DFT results

compound & case & method & remark & result \\
\hline
amorphous SiO2 with 4.1 OH per 100 Å² of surface & reaction O-H* + MoO2Cl2 → O-MoO2Cl* + HCl at a full inhibitor layer of pivalic acid (bound by tBuCOOH + OH* → C5H9O2* + H2O; 2.8 per nm²), 1.45 nm² cell & r2SCAN+rVV10 & one patch of a glass that a learned potential made; the slab has a lower form & Bader charge of the reacting O atom at the transition state -1.43 e; Bader charge of the reacting H atom at the transition state 0.51 e; Bader charge of the reacting Mo atom at the transition state 2.61 e; Bader charge of the reacting Cl atom at the transition state -0.54 e \\
amorphous HfO2 with 6.7 OH per 100 Å² of surface & reaction O-H* + MoO2Cl2 → O-MoO2Cl* + HCl at a full inhibitor layer of (dimethylamino)trimethylsilane (bound by SiMe3(NMe2) + H* → SiC3H9* + C2H7N; 2.5 per nm²), less one molecule per cell,, 1.19 nm² cell & r2SCAN+rVV10 & one patch of a glass that a learned potential made & Bader charge of the reacting O atom at the transition state -1.20 e; Bader charge of the reacting H atom at the transition state 0.57 e; Bader charge of the reacting Mo atom at the transition state 2.60 e; Bader charge of the reacting Cl atom at the transition state -0.70 e \\
amorphous Ta2O5 with 4.7 OH per 100 Å² of surface & reaction O-H* + Ru(tmm)(CO)3 → O-Ru(CO)3(tmm·H)* (Ru(tmm)(CO)3 = tricarbonyl(trimethylenemethane)ruthenium) at a full inhibitor layer of acetylacetone (enol) (bound by Hacac + OH* → C5H7O2* + H2O; 3.1 per nm²), 1.27 nm² cell & r2SCAN+rVV10 & one patch of a glass that a learned potential made; the slab has a lower form & Bader charge of the reacting O atom at the transition state -1.12 e; Bader charge of the reacting H atom at the transition state 0.21 e; Bader charge of the reacting Ru atom at the transition state 0.98 e; Bader charge of the reacting C atom at the transition state -0.15 e \\
β-Si3N4(0001) surface terminated with 6.0 OH nm⁻² and 6.0 NH nm⁻² & reaction O-H* + MoO2Cl2 → O-MoO2Cl* + HCl at a full inhibitor layer of (dimethylamino)trimethylsilane (bound by SiMe3(NMe2) + H* → SiC3H9* + C2H7N; 2.0 per nm²), less one molecule per cell,, 1.50 nm² cell & r2SCAN+rVV10 & the slab has a lower form & Bader charge of the reacting O atom at the transition state -1.36 e; Bader charge of the reacting H atom at the transition state 0.52 e; Bader charge of the reacting Mo atom at the transition state 2.58 e; Bader charge of the reacting Cl atom at the transition state -0.57 e \\
amorphous Al2O3 with 7.2 OH per 100 Å² of surface & reaction BuNH2 → C4H10N* + H* (by N-H scission; BuNH2 = butylamine), 1.11 nm² cell & r2SCAN+rVV10 & one patch of a glass that a learned potential made; the slab has a lower form & Bader charge of the reacting O atom at the transition state -1.57 e; Bader charge of the reacting Al atom at the transition state 2.57 e; Bader charge of the reacting N atom at the transition state -1.44 e; Bader charge of the reacting H atom at the transition state 0.61 e \\
4H-SiC(0001) with 1 ML of OH (one atop each surface Si) & reaction Ru(tmm)(CO)3 → Ru(tmm)(CO)2* + CO (Ru(tmm)(CO)3 = tricarbonyl(trimethylenemethane)ruthenium), 0.98 nm² cell & r2SCAN+rVV10 & on the hexagonally stacked one of this polytype's two terraces & Bader charge of the reacting O atom at the transition state -1.47 e; Bader charge of the reacting Ru atom at the transition state 0.82 e; Bader charge of the reacting C atom at the transition state 1.18 e \\
bare Ru(0001) & reaction [C2H3O2]* + Ru(tmm)(CO)3 → [C2H3O2]Ru(tmm)(CO)2* + CO (Ru(tmm)(CO)3 = tricarbonyl(trimethylenemethane)ruthenium) at a full inhibitor layer of acetic acid (bound by AcOH → C2H3O2* + ½ H2; 7.6 per nm²), less one molecule per cell,, 1.57 nm² cell & r2SCAN+rVV10 & an unconfirmed saddle & Bader charge of the reacting O atom at the transition state -1.24 e; Bader charge of the reacting Ru atom at the transition state 0.91 e; Bader charge of the reacting C atom at the transition state 1.11 e \\
hydroxylated h-La2O3(0001) with 10.0 OH/nm² & reaction O-H* + ZrCp(NMe2)3 → O-Zr(C5H5)(NMe2)2* + HNMe2 (first ligand exchange), 1.20 nm² cell & r2SCAN+rVV10 & - & Bader charge of the reacting O atom at the transition state -1.36 e; Bader charge of the reacting H atom at the transition state 0.54 e; Bader charge of the reacting Zr atom at the transition state 2.37 e; Bader charge of the reacting N atom at the transition state -1.22 e \\